First-principles data

formula, space group, method, result
orthorhombic Y3Co2Sn7, Cmmm, r²SCAN, Y 4d partial density of states at the Fermi level per eV per Y atom 0.59; Co 3d partial density of states at the Fermi level per eV per Co atom 0.99; Sn 5s partial density of states at the Fermi level per eV per Sn atom 0.064; Sn 5p partial density of states at the Fermi level per eV per Sn atom 0.28
tetragonal SrIrAgGe, P4/nmm, r²SCAN, Sr 4d partial density of states at the Fermi level per eV per Sr atom 0.56; Ir 5d partial density of states at the Fermi level per eV per Ir atom 0.33; Ag 4d partial density of states at the Fermi level per eV per Ag atom 0.031; Ge 4s partial density of states at the Fermi level per eV per Ge atom 0.041; Ge 4p partial density of states at the Fermi level per eV per Ge atom 0.27
CsCoNpSe3, Cmcm, r²SCAN+rVV10, theoretical bandgap energy 0.44 eV
Zr2GeAs3, P-4m2, r²SCAN, Zr-site Vzz -1.53 ×10²¹ V/m²; asymmetry parameter of the electric field gradient at Zr 0.37; magnitude of e²qQ/h at the Zr site 6.50 MHz; highest ν_NQR(Zr) 1.90 MHz; Ge-site Vzz -20.5 ×10²¹ V/m²; asymmetry parameter of the electric field gradient at Ge 0.00
MnTiS3, R-3, r²SCAN shifted to the HSE06 gap, long-wavelength limit of the optical refractive index n∞ 3.71; ion-clamped dielectric constant 13.7; real part of the complex refractive index at 589 nm 4.52; long-wavelength birefringence 0.142; birefringence at a wavelength of 589 nm 0.216; photon energy at which the direct absorption coefficient reaches 1 μm⁻¹ 1.54 eV
hexagonal Sc3Cu4Sn2, P-62m, r²SCAN, "ε″ (interband, 0.5 eV) 28; ε″ (interband, 0.75 eV) 25; ε″ (interband, 1 eV) 24; ε″ (interband, 1.25 eV) 18; ε″ (interband, 1.5 eV) 20; ε″ (interband, 2 eV) 19"
rhombohedral LiBiGe3Te5, R3m, r²SCAN+rVV10, electron DOS effective mass 2.2 m_0; effective conduction band density of states (300 K) 7.9e+19 per cm³; spacing of the two lowest CBs 0.00 eV; mh 0.40 m_0; mdh* 1.2 m_0; valence-band effective DOS at 300 K 3.4e+19 per cm³
monoclinic C14H12CdN6O2S2, P2_1/c, r²SCAN+rVV10, average electron effective mass 7.70 m_0
Zr2Pd4Al3, C2/m, r²SCAN, "ε″ (interband, 3 eV) 13; ε″ (interband, 5 eV) 11"
triclinic HgPuH2Cl8, P-1, r²SCAN+rVV10, energy above hull (E_hull) 44 meV/atom; cohesive energy (E_coh) 2.91 eV/atom; volumetric mass density 4.03 g cm⁻³; E_form (SOC) -1.282 eV/atom
YTaO4, P21/c, r²SCAN, Y-site Vzz 6.80 ×10²¹ V/m²; asymmetry parameter of the electric field gradient at Y 0.31; Ta-site Vzz -10.8 ×10²¹ V/m²; asymmetry parameter of the electric field gradient at Ta 0.95; magnitude of e²qQ/h at the Ta site 829 MHz; highest ν_NQR(Ta) 160 MHz
orthorhombic HfMn4Ge6, Fmm2, r²SCAN, heat of formation 0.00 eV/atom